First-principles data

Q: What does PBEsol give for Ga<sub>0.75</sub>Sc<sub>0.25</sub>N in the wurtzite structure with 2.08% of its cations and 2.08% of its nitrogen atoms removed to form compensating vacancies (relaxed lattice parameters and positions (zero stress), one Ga<sub>35</sub>Sc<sub>12</sub>N<sub>47</sub> SQS, no configurational averaging) (remark: the same calculation in r2SCAN+rVV10 missed its lab check)?
A: The basal-plane high-frequency permittivity ε<sub>∞</sub>,11, 3 ∥ c is 6.20 and the high-frequency dielectric constant parallel to the c axis is 6.38.

Task: estimate the HSE06 result for lanthanum-doped wurtzite AlN (16.7% of cation sites) with dopants filling consecutive basal planes in turn (unstrained Al<sub>40</sub>La<sub>8</sub>N<sub>48</sub> supercell) (remark: the same calculation in r2SCAN+rVV10 missed its lab check).
Answer: basal-plane high-frequency permittivity ε<sub>∞</sub>,11, 3 ∥ c 5.21 and high-frequency dielectric constant parallel to the c axis 4.93

Q: What does LDA give for wurtzite Zn<sub>0.67</sub>Mg<sub>0.33</sub>O:Na (4.17% of cation sites) with compensating O vacancies (2.08% of O sites) (relaxed lattice parameters and positions (zero stress), one Zn<sub>30</sub>Mg<sub>16</sub>Na<sub>2</sub>O<sub>47</sub> SQS, no configurational averaging) (remark: the same calculation in r2SCAN+rVV10 missed its lab check)?
A: The basal-plane high-frequency permittivity ε<sub>∞</sub>,11, 3 ∥ c is 3.95 and the high-frequency dielectric constant parallel to the c axis is 4.04.

Q: What does r2SCAN give for wurtzite AlN with Zn on 16.7% of the cation sites and Zr on 16.7% of the cation sites ((0001) film at -1% biaxial strain, one quasi-random Al32Zn8Zr8N48 cell) (remark: the same calculation in r2SCAN+rVV10 missed its lab check)?
A: The basal-plane high-frequency permittivity ε<sub>∞</sub>,11, 3 ∥ c is 5.21 and the high-frequency dielectric constant parallel to the c axis is 5.40.

Task: estimate the LDA result for wurtzite AlN with 8.33% Ga and 8.33% Y on the cation sublattice (relaxed lattice parameters and positions (zero stress), one Al<sub>40</sub>Ga<sub>4</sub>Y<sub>4</sub>N<sub>48</sub> SQS, no configurational averaging) (remark: the same calculation in r2SCAN+rVV10 missed its lab check).
Answer: basal-plane high-frequency permittivity ε<sub>∞</sub>,11, 3 ∥ c 4.89 and high-frequency dielectric constant parallel to the c axis 5.04

Task: estimate the r2SCAN result for wurtzite AlN with Ca on 8.33% of the cation sites and Ti on 8.33% of the cation sites ((0001) film at -1% biaxial strain, one quasi-random Al40Ca4Ti4N48 cell) (remark: the same calculation in r2SCAN+rVV10 missed its lab check).
Answer: basal-plane high-frequency permittivity ε<sub>∞</sub>,11, 3 ∥ c 4.68 and high-frequency dielectric constant parallel to the c axis 4.97

Task: estimate the r2SCAN+rVV10 result for wurtzite Al0.75Sc0.25N with Mg on 8.33% of the cation sites and Zr on 8.33% of the cation sites (stress-free, one quasi-random Al28Sc12Zr4Mg4N48 cell) (remark: this method missed its lab check).
Answer: basal-plane high-frequency permittivity ε<sub>∞</sub>,11, 3 ∥ c 5.12 and high-frequency dielectric constant parallel to the c axis 5.40

Task: estimate the r2SCAN+rVV10 result for wurtzite GaN with Zn on 8.33% of the cation sites and Si on 8.33% of the cation sites ((0001) film at -2% biaxial strain, one quasi-random Ga40Zn4Si4N48 cell) (remark: this method missed its lab check).
Answer: basal-plane high-frequency permittivity ε<sub>∞</sub>,11, 3 ∥ c 5.22 and high-frequency dielectric constant parallel to the c axis 5.57

Q: What does r2SCAN+rVV10 give for wurtzite AlN alloyed with Sc at 16.7% of the cation sites ((0001) film, +2% epitaxial strain, one Al<sub>40</sub>Sc<sub>8</sub>N<sub>48</sub> SQS supercell) (remark: this method missed its lab check)?
A: The basal-plane high-frequency permittivity ε<sub>∞</sub>,11, 3 ∥ c is 4.64 and the high-frequency dielectric constant parallel to the c axis is 4.85.

Q: What does PBEsol give for wurtzite Al<sub>0.67</sub>Sc<sub>0.33</sub>N with Be on 2.08% of the cation sites and O on 2.08% of the anion sites (relaxed lattice parameters and positions (zero stress), one Al<sub>31</sub>Sc<sub>16</sub>BeN<sub>47</sub>O SQS, no configurational averaging) (remark: the same calculation in r2SCAN+rVV10 missed its lab check)?
A: The basal-plane high-frequency permittivity ε<sub>∞</sub>,11, 3 ∥ c is 5.36 and the high-frequency dielectric constant parallel to the c axis is 5.68.

Q: What does PBEsol give for wurtzite AlN alloyed with In at 25% of the cation sites (relaxed lattice parameters and positions (zero stress), one Al<sub>36</sub>In<sub>12</sub>N<sub>48</sub> SQS, no configurational averaging) (remark: the same calculation in r2SCAN+rVV10 missed its lab check)?
A: The basal-plane high-frequency permittivity ε<sub>∞</sub>,11, 3 ∥ c is 5.23 and the high-frequency dielectric constant parallel to the c axis is 5.48.

Q: What does LDA give for wurtzite AlN with Mg on 16.7% of the cation sites and Zr on 16.7% of the cation sites (stress-free, one quasi-random Al32Mg8Zr8N48 cell) (remark: the same calculation in r2SCAN+rVV10 missed its lab check)?
A: The basal-plane high-frequency permittivity ε<sub>∞</sub>,11, 3 ∥ c is 5.33 and the high-frequency dielectric constant parallel to the c axis is 5.59.

Q: What does r2SCAN+rVV10 give for wurtzite GaN alloyed with La at 8.33% of the cation sites ((0001) film, +1% epitaxial strain, one Ga<sub>44</sub>La<sub>4</sub>N<sub>48</sub> SQS supercell) (remark: this method missed its lab check)?
A: The basal-plane high-frequency permittivity ε<sub>∞</sub>,11, 3 ∥ c is 5.90 and the high-frequency dielectric constant parallel to the c axis is 5.95.

Task: estimate the r2SCAN+rVV10 result for wurtzite AlN alloyed with Lu at 8.33% of the cation sites ((0001) film, +1% epitaxial strain, one Al<sub>44</sub>Lu<sub>4</sub>N<sub>48</sub> SQS supercell) (remark: this method missed its lab check).
Answer: basal-plane high-frequency permittivity ε<sub>∞</sub>,11, 3 ∥ c 4.44 and high-frequency dielectric constant parallel to the c axis 4.62

Q: What does r2SCAN give for wurtzite AlN with Ca on 16.7% of the cation sites and Si on 16.7% of the cation sites ((0001) film at +3% biaxial strain, one quasi-random Al32Ca8Si8N48 cell) (remark: the same calculation in r2SCAN+rVV10 missed its lab check)?
A: The basal-plane high-frequency permittivity ε<sub>∞</sub>,11, 3 ∥ c is 4.56 and the high-frequency dielectric constant parallel to the c axis is 4.60.

Task: estimate the LDA result for wurtzite ZnO with 25% Li and 25% Al on the cation sublattice (relaxed lattice parameters and positions (zero stress), one Zn<sub>24</sub>Li<sub>12</sub>Al<sub>12</sub>O<sub>48</sub> SQS, no configurational averaging) (remark: the same calculation in r2SCAN+rVV10 missed its lab check).
Answer: basal-plane high-frequency permittivity ε<sub>∞</sub>,11, 3 ∥ c 3.76 and high-frequency dielectric constant parallel to the c axis 3.84

Task: estimate the PBEsol result for wurtzite GaN with 16.7% Ca and 16.7% Zr on the cation sublattice (relaxed lattice parameters and positions (zero stress), one Ga<sub>32</sub>Ca<sub>8</sub>Zr<sub>8</sub>N<sub>48</sub> SQS, no configurational averaging) (remark: the same calculation in r2SCAN+rVV10 missed its lab check).
Answer: basal-plane high-frequency permittivity ε<sub>∞</sub>,11, 3 ∥ c 6.53 and high-frequency dielectric constant parallel to the c axis 6.66

Q: What does HSE06 give for wurtzite AlN alloyed with B at 8.33% of the cation sites (relaxed lattice parameters and positions (zero stress), one Al<sub>44</sub>B<sub>4</sub>N<sub>48</sub> SQS, no configurational averaging) (remark: the same calculation in r2SCAN+rVV10 missed its lab check)?
A: The basal-plane high-frequency permittivity ε<sub>∞</sub>,11, 3 ∥ c is 4.20 and the high-frequency dielectric constant parallel to the c axis is 4.38.

Q: What does r2SCAN give for wurtzite GaN alloyed with Sc at 12.5% of the cation sites (relaxed lattice parameters and positions (zero stress), one Ga<sub>42</sub>Sc<sub>6</sub>N<sub>48</sub> SQS, no configurational averaging) (remark: the same calculation in r2SCAN+rVV10 missed its lab check)?
A: The basal-plane high-frequency permittivity ε<sub>∞</sub>,11, 3 ∥ c is 5.53 and the high-frequency dielectric constant parallel to the c axis is 5.69.

Task: estimate the HSE06 result for wurtzite AlN alloyed with La at 8.33% of the cation sites (relaxed lattice parameters and positions (zero stress), one Al<sub>44</sub>La<sub>4</sub>N<sub>48</sub> SQS, no configurational averaging) (remark: the same calculation in r2SCAN+rVV10 missed its lab check).
Answer: basal-plane high-frequency permittivity ε<sub>∞</sub>,11, 3 ∥ c 4.53 and high-frequency dielectric constant parallel to the c axis 4.67

Q: What does r2SCAN give for wurtzite AlN with 16.7% Zn and 16.7% Hf on the cation sublattice ((0001) film, 0% epitaxial strain, one Al<sub>32</sub>Zn<sub>8</sub>Hf<sub>8</sub>N<sub>48</sub> SQS supercell) (remark: the same calculation in r2SCAN+rVV10 missed its lab check)?
A: The basal-plane high-frequency permittivity ε<sub>∞</sub>,11, 3 ∥ c is 5.03 and the high-frequency dielectric constant parallel to the c axis is 5.26.

Q: What does r2SCAN give for wurtzite AlN with Be on 4.17% of the cation sites and Hf on 4.17% of the cation sites (stress-free, one quasi-random Al44Be2Hf2N48 cell) (remark: the same calculation in r2SCAN+rVV10 missed its lab check)?
A: The basal-plane high-frequency permittivity ε<sub>∞</sub>,11, 3 ∥ c is 4.33 and the high-frequency dielectric constant parallel to the c axis is 4.54.

Task: estimate the r2SCAN result for wurtzite ZnO alloyed with Mg at 25% of the cation sites (relaxed lattice parameters and positions (zero stress), one Zn<sub>36</sub>Mg<sub>12</sub>O<sub>48</sub> SQS, no configurational averaging) (remark: the same calculation in r2SCAN+rVV10 missed its lab check).
Answer: basal-plane high-frequency permittivity ε<sub>∞</sub>,11, 3 ∥ c 3.77 and high-frequency dielectric constant parallel to the c axis 3.84

Q: What does PBEsol give for B4-type GaN with 25% of its cation sites occupied by Sc, columnar dopant ordering along the c axis (unstrained Ga<sub>36</sub>Sc<sub>12</sub>N<sub>48</sub> supercell) (remark: the same calculation in r2SCAN+rVV10 missed its lab check)?
A: The basal-plane high-frequency permittivity ε<sub>∞</sub>,11, 3 ∥ c is 6.17 and the high-frequency dielectric constant parallel to the c axis is 6.28.